{"formula": "NaCu2PSe4", "sg": "I-42m, #121", "xc": "HLE17", "electron effective mass [electron masses]": 0.30}
{"formula": "Ba2STe", "sg": "R-3m", "xc": "HSE06", "calculated smallest direct gap [eV]": 2.725}
{"formula": "AlB2P3", "sg": "P3m1, #156", "xc": "LDA", "volume [Å³ per atom]": 14.0}
{"formula": "scandium gallium oxide Sc3GaO", "sg": "Pm-3m, #221", "xc": "LAK", "volume [Å³ per atom]": 16.9}
{"formula": "rubidium tin arsenide RbSnAs", "sg": "P3m1, #156", "xc": "LMBJ", "calculated smallest direct gap [eV]": 0.852}
{"formula": "hafnium rhodium silicide HfRhSi2", "sg": "Pmn21, #31", "xc": "PET-OMat-S (machine-learned potential)", "formation energy [eV per atom]": -0.72}
{"formula": "Ag2InAlSeS3", "sg": "P1, #1", "xc": "r²SCAN", "hole mass (harmonic mean over directions) [m_e]": 0.615}
{"formula": "CsRbCl2", "sg": "P4/mmm", "xc": "PET-MAD-S 1.6+D3(BJ) (machine-learned potential)", "shear modulus (Hill average) [GPa]": 11.14, "Young's modulus (Hill average) [GPa]": 28.06, "elastic constant C11 [GPa]": 41.54, "elastic constant C12 [GPa]": 8.63, "elastic constant C13 [GPa]": 8.15, "elastic constant C33 [GPa]": 41.92}
{"formula": "CaAgIn2 intermetallic", "sg": "Cmcm, #63", "xc": "PET-OMat-S (machine-learned potential)", "bulk modulus [GPa]": 44}
{"formula": "thorium oxide ThO2", "sg": "Fm-3m, #225", "case": "-2.25% uniaxial strain along [111]", "xc": "HSE06", "calculated band gap [eV]": 6.15, "expt.": "unstrained ThO2 (Fm-3m): band gap 5.5 eV (approximate)"}
{"formula": "magnesium cadmium arsenide MgCd3As8", "sg": "C222, #21", "xc": "HSE06", "remark": "doubtful: it includes the strain energy of another functional's geometry", "energy of mixing from CdAs2 and MgAs2 in the I4122 structure [meV/atom]": -0.128}
{"formula": "Ba2HgO2Br2", "sg": "C2/m, #12", "xc": "r2SCAN+D4", "calculated band gap [eV]": 3.96}
{"formula": "copper mercury lead sulfide Cu2HgPbS4", "sg": "I-42m, #121", "xc": "PET-MAD-S 1.6 (machine-learned potential)", "remark": "metallic, and in good metals electrons carry most of the heat; the lattice part leaves out scattering by electrons, so may be too high", "lowest optical phonon at the zone centre (negative if imaginary) [cm⁻¹]": 46.69, "mean lattice thermal conductivity at 300 K [W/(m K)]": 1.553, "lattice thermal conductivity across the c axis at 300 K [W/(m K)]": 1.815, "lattice thermal conductivity along the c axis at 300 K [W/(m K)]": 1.030, "mean lattice thermal conductivity at 300 K with a single isotope of each element [W/(m K)]": 1.559}
{"formula": "gallium aluminum phosphide GaAl2P3", "sg": "P3m1, #156", "case": "-1.6% uniaxial strain along [0001]", "xc": "r²SCAN", "mean transverse strain [%]": 0.323}
{"formula": "hafnium zirconium molybdenum nitride HfZr2MoN4", "sg": "Pmmm, #47", "xc": "SevenNet-l3i5 (machine-learned potential)", "remark": "without LO-TO splitting", "highest zone-center phonon [cm⁻¹]": 519}
{"formula": "Mg4La2ZnHg3 intermetallic", "sg": "Amm2, #38", "xc": "PBEsol", "formation energy [eV per atom]": -0.37}
{"formula": "CsKF2", "sg": "R-3m", "xc": "PBEsol+D3(BJ)", "volume [Å³ per atom]": 21.3}
{"formula": "Au4In7Sn", "sg": "P-43m", "xc": "r²SCAN", "volume [Å³ per atom]": 23.8}
{"formula": "Cu2ZnPbSe4", "sg": "I-4", "case": "at 2 GPa", "xc": "optB88-vdW", "density of states within about 0.2 eV of the Fermi level [states/eV per atom]": 0.273}
{"formula": "CaAu2Te2", "sg": "P-3m1", "xc": "rev-vdW-DF2", "shear modulus (Hill average) [GPa]": 13.93, "Young's modulus (Hill average) [GPa]": 37.22, "elastic constant C11 [GPa]": 105.0, "elastic constant C12 [GPa]": 62.07, "elastic constant C13 [GPa]": 19.40, "elastic constant C33 [GPa]": 27.80}
{"formula": "In3GaPSb3", "sg": "R3m, #160", "case": "at 2 GPa", "xc": "r²SCAN", "density of states within about 0.2 eV of the Fermi level [states/eV per atom]": 0.028}
{"formula": "Ti3C", "sg": "Cmmm", "xc": "WC", "density of states within about 0.2 eV of the Fermi level [states/eV per atom]": 0.742, "mean Fermi velocity [10⁵ m/s]": 2.738}
{"formula": "cadmium magnesium telluride Cd4MgTe5", "sg": "R-3m, #166", "xc": "rev-vdW-DF2", "density of states within about 0.2 eV of the Fermi level [states/eV per atom]": 0.421}
{"formula": "Li2PtGa", "sg": "F-43m", "xc": "r²SCAN", "electron-phonon coupling constant λ": 0.437, "electrons' mean free path at 300 K [nm]": 10.60}
{"formula": "hafnium indium nitride HfIn3N4", "sg": "Pm-3m, #221", "xc": "HSE06", "density of states within about 0.4 eV of the Fermi level [states/eV per atom]": 0.234, "highest zone-centre vibration of the computed cell [cm⁻¹]": 490.2, "energy of mixing from HfN and InN in the Fm-3m structure [meV/atom]": 166.6}
{"formula": "chalcopyrite CuBSe2", "sg": "I-42d, #122", "case": "+1.5% uniaxial strain along [110]", "xc": "r²SCAN", "lowest optical phonon at the zone centre (negative if imaginary) [cm⁻¹]": 75.50, "mean electronic relative permittivity": 8.815, "long-wavelength refractive index (mean over directions)": 2.969}
{"formula": "ZrPt2S2Se4", "sg": "P3m1, #156", "case": "+3% shear strain between [11-20] and [1-100]", "xc": "r2SCAN+D3(BJ)", "mean distance to the nearest neighbour [Å]": 2.507, "shortest distance from S to its first shell of neighbours [Å]": 2.415, "longest distance from S to its first shell of neighbours [Å]": 2.569}
{"formula": "HfNiCuAl intermetallic", "sg": "F-43m, #216", "xc": "r²SCAN", "remark": "without LO-TO splitting", "highest zone-center phonon [cm⁻¹]": 277}
{"formula": "CsPbO6I", "sg": "P312, #149", "case": "on the lattice of CsGeO6I", "xc": "PBE0+SOC", "remark": "without LO-TO splitting", "highest zone-center phonon [cm⁻¹]": 755}
{"formula": "Ti3S3Se2Te", "sg": "P3m1, #156", "case": "on the lattice of Mo3S3Se2Te", "xc": "HSE06+D3(BJ)", "calculated band gap [eV]": 0.00}
{"formula": "cerium tin oxide CeSn3O8", "sg": "Pm-3m, #221", "xc": "r2SCAN+rVV10", "remark": "doubtful: the cell and its end members may not have kept one structure", "energy of mixing from CeO2 and SnO2 in the Fm-3m structure [meV/atom]": 98.81}
{"formula": "titanium indium nitride Ti2InN", "sg": "R3m, #160", "xc": "PBEsol", "density of states within about 0.2 eV of the Fermi level [states/eV per atom]": 0.582, "mean Fermi velocity [10⁵ m/s]": 2.590, "Drude plasma energy (mean over directions) [eV]": 3.248, "Drude plasma energy (in the basal plane) [eV]": 3.596, "Drude plasma energy (along c) [eV]": 2.407, "resistivity times mean free path, ρλ (mean over directions) [10⁻¹⁶ Ω m²]": 16.62}